1. GdMgPd in P-62m: r²SCAN shear modulus G 23 GPa, modulus of elasticity in tension 62 GPa